First-principles data

| Formula | Case | Method | Remark | Desorption energy of the etch product [eV] |
|---|---|---|---|---|
| F-terminated m-HfO2(-111) (18.3 F nm⁻²) | reaction Hf(CH3CN)* + 4 F* → Hf vacancy + HfF4(CH3CN)(g) at a top Hf atom (originally bonded to already come out onto the surface, 6.3 Å from its site, and has 6 F), in a rebuilt form of the surface, 1.31 nm² cell | r2SCAN+rVV10 | not checked against measurements; the surface has many rebuilt forms, and lower ones may exist; the surface is metastable, as it has a lower form | 3.36 |
| bare bixbyite In2O3(111) | reaction InCl3(PEt3)* + 3 H* (on O) → In vacancy holding 3 H + InCl3(PEt3)(g) at a top In atom (originally bonded to 5 O), 1.78 nm² cell | HSE06-D3(BJ)//r2SCAN+rVV10 | not checked against measurements; a state may be metastable; the last uptake includes an O atom's return to its site | 2.99 |
| Ir(111) with an adatom | reaction Ir(HCOO)3* → Ir(HCOO)3(g) at the added Ir atom (originally bonded to 3 Ir), 1.59 nm² cell | RPBE//r2SCAN+rVV10 | not checked against measurements; a state may be metastable | 2.22 |
| clean α-Al2O3(0001) | reaction AlCl3(NH3)* + 3 H* (on O) → Al vacancy holding 3 H + AlCl3(NH3)(g) at a top Al atom (originally bonded to 3 O), 1.37 nm² cell | r2SCAN+rVV10 | not checked against measurements; a state may be metastable | 2.89 |
| α-AlF3(11-20) | reaction AlCl3* → Al vacancy + AlCl3(g) at a top Al atom (originally bonded to 5 F), 1.39 nm² cell | ωB97M-V//r2SCAN+rVV10 | not checked against measurements; a state may be metastable | 2.75 |
| β-ZrF4(100) | reaction Zr(OCH3)4* → Zr vacancy + Zr(OCH3)4(g) at a top Zr atom (originally bonded to 6 F), 1.54 nm² cell | RPBE//r2SCAN+rVV10 | not checked against measurements; a state may be metastable | 0.29 |
| fluorinated β-Ga2O3 (010) surface with an F coverage of 11.6 nm⁻² | reaction GaH2* + F* → Ga vacancy + GaH2F(g) at a top Ga atom (originally bonded to 3 F and 2 O), 1.37 nm² cell | RPBE//r2SCAN+rVV10 | not checked against measurements; a state may be metastable; the surface is metastable, as it has a lower form | 1.77 |
| F-terminated m-ZrO2(-111) (18.0 F nm⁻²) | reaction ZrH4* → Zr vacancy + ZrH4(g) at a top Zr atom (originally bonded to already come out onto the surface, 6.4 Å from its site, and has 6 F), in a rebuilt form of the surface, 1.33 nm² cell | RPBE//r2SCAN+rVV10 | not checked against measurements; includes a rearrangement of the surface; the surface has many rebuilt forms, and lower ones may exist; the surface is metastable, as it has a lower form | 1.79 |
| bare rutile TiO2(110) | reaction Ti(acac)4* + 4 H* (on O) → Ti vacancy holding 4 H + Ti(acac)4(g) at a top Ti atom (originally bonded to 5 O), 1.15 nm² cell | ωB97M-V//r2SCAN+rVV10 | not checked against measurements; a state may be metastable; crowded by its periodic images; sensitive to the slab's thickness | 3.33 |
| SnF4(001) slab | reaction Sn(acac)2* + 2 F* → Sn vacancy + SnF2(acac)2(g) at a top Sn atom (originally bonded to 6 F), 1.65 nm² cell | r2SCAN+rVV10 | not checked against measurements | 4.00 |
| ZrF4(100) in the β phase | reaction Zr(py)* + 4 F* → Zr vacancy + ZrF4(py)(g) (py = pyridine) at a top Zr atom (originally bonded to 6 F), 1.54 nm² cell | HSE06-D3(BJ)//r2SCAN+rVV10 | not checked against measurements | 3.74 |
| CuCl2(001) slab | reaction Cu(NMe3)* + 2 Cl* → Cu vacancy + CuCl2(NMe3)(g) at a top Cu atom (originally bonded to 4 Cl), 1.67 nm² cell | rev-vdW-DF2//r2SCAN+rVV10 | not checked against measurements; a lower magnetic state may exist; a state may be metastable; its electronic state is in doubt | 1.96 |
| a-AlOF | reaction AlH* + 2 F* → Al vacancy + AlHF2(g) at a top Al atom (originally bonded to 4 F and 2 O), in a rebuilt form of the surface, 1.39 nm² cell | RPBE//r2SCAN+rVV10 | not checked against measurements; one site of one small amorphous model | 2.76 |
| LaF3(0001) slab | reaction La(acac)2* + F* → La vacancy + LaF(acac)2(g) at a top La atom (originally bonded to 9 F), 1.33 nm² cell | RPBE//r2SCAN+rVV10 | not checked against measurements; a state may be metastable | 0.98 |
| CoCl2(10-14) | reaction Co(NMe3)* + 2 Cl* → Co vacancy + CoCl2(NMe3)(g) at a top Co atom (originally bonded to 5 Cl), 1.49 nm² cell | RPBE//r2SCAN+rVV10 | not checked against measurements | 0.22 |
| Ru(0001) slab with an adatom | reaction Ru(CO)4* → Ru(CO)4(g) at the added Ru atom (originally bonded to 3 Ru), 1.57 nm² cell | rev-vdW-DF2//r2SCAN+rVV10 | not checked against measurements; a state may be metastable; its electronic state is in doubt | 3.53 |
| amorphous HfF4 | reaction Hf(acac)3* + F* → Hf vacancy + HfF(acac)3(g) at a top Hf atom (originally bonded to 6 F), 1.39 nm² cell | r2SCAN+rVV10 | not checked against measurements; a state may be metastable; crowded by its periodic images; includes a rearrangement of the surface; one site of one small amorphous model | 3.47 |
| MgCl2(10-14) | reaction Mg(CO)* + 2 Cl* → Mg vacancy + MgCl2(CO)(g) at a top Mg atom (originally bonded to 5 Cl), 1.56 nm² cell | HSE06-D3(BJ)//r2SCAN+rVV10 | not checked against measurements | 3.44 |
| NiCl2(10-14) slab | reaction Ni(HCOO)* + Cl* → Ni vacancy + NiCl(HCOO)(g) at a top Ni atom (originally bonded to 5 Cl), 1.44 nm² cell | RPBE//r2SCAN+rVV10 | not checked against measurements | 1.24 |
| GaF3(01-12) with a single GaF3 unit added | reaction GaCl2* + F* → GaFCl2(g) at the added Ga atom (originally bonded to 6 F), 2.01 nm² cell | HSE06-D3(BJ)//r2SCAN+rVV10 | not checked against measurements | 2.24 |